La₄Al₃FeO₁₂ in #229, biaxial ε∥ = +1.2%, (001) plane
functional: PBE
remark: doubtful
density of states within about 0.4 eV of the Fermi energy: 0.188 states/eV per atom
spin polarization ratio near the Fermi energy: -96.12 %

ordered Ge₀.₇₅Sn₀.₂₅ in #8
functional: PBE
density of states within about 0.4 eV of the Fermi energy: 0.080 states/eV per atom

Sn₂Si₄C₃Ge₃ in #8, biaxial ε∥ = +2.4%, (010) plane
functional: LDA
density of states within about 0.4 eV of the Fermi energy: 0.206 states/eV per atom

TiVC2 in Fd-3m
functional: r2SCAN
density of states within about 0.4 eV of the Fermi energy: 0.394 states/eV per atom

MgCd3Sn2O6 in P3m1
functional: WC
density of states within about 0.4 eV of the Fermi energy: 0.122 states/eV per atom

AuAg₉In₂ in #123, biaxial ε∥ = -2.4%, (100) plane
functional: LDA
remark: doubtful
density of states within about 0.4 eV of the Fermi energy: 0.266 states/eV per atom

GeCO₄ in #125, in the unit cell of SnCO₄
functional: PBE
remark: doubtful
density of states within about 0.4 eV of the Fermi energy: 0.550 states/eV per atom

WSiC₂ in #8
functional: PBEsol
density of states within about 0.4 eV of the Fermi energy: 0.340 states/eV per atom

TaVSn₂S₆TeSe in #156, biaxial ε∥ = +1.6%, (0001) plane
functional: rVV10
density of states within about 0.4 eV of the Fermi energy: 0.423 states/eV per atom
spin polarization ratio near the Fermi energy: 38.40 %
maximum local spin moment: 1.192 Bohr magnetons
total energy per atom referenced to zero strain: 4.896 meV atom⁻¹
mean in-plane normal stress in the tension-positive convention: 2.006 GPa

Mo₂C in #227, in the unit cell of Ti₂C
functional: PBEsol
density of states within about 0.4 eV of the Fermi energy: 0.604 states/eV per atom

Pb₂SnNb₃O₉ in #123, in the unit cell of Pb₂SnTi₃O₉
functional: PBE
density of states within about 0.4 eV of the Fermi energy: 0.329 states/eV per atom

Fe₁₃Sn₃ in #221, in the unit cell of Fe₁₃Ge₃
functional: PBE
density of states within about 0.4 eV of the Fermi energy: 0.895 states/eV per atom
spin polarization ratio near the Fermi energy: -2.09 %
maximum local spin moment: 2.472 Bohr magnetons

Sr₂TiRuO₆ in #127, biaxial ε∥ = -2%, (001) plane
functional: PBE
density of states within about 0.4 eV of the Fermi energy: 0.293 states/eV per atom
spin polarization ratio near the Fermi energy: -3.27 %
maximum local spin moment: 0.799 Bohr magnetons
total energy per atom referenced to zero strain: 9.357 meV atom⁻¹
mean in-plane normal stress in the tension-positive convention: -6.021 GPa

PbSi₃C₃Sn in #156
functional: rev-vdW-DF2
remark: doubtful
density of states within about 0.4 eV of the Fermi energy: 0.205 states/eV per atom

CaMgCrO₄ in #42
functional: PBE
remark: not the ground state; doubtful
density of states within about 0.4 eV of the Fermi energy: 0.466 states/eV per atom

Sb2PI in P3m1
functional: PBE+D3(BJ)
density of states within about 0.4 eV of the Fermi energy: 0.433 states/eV per atom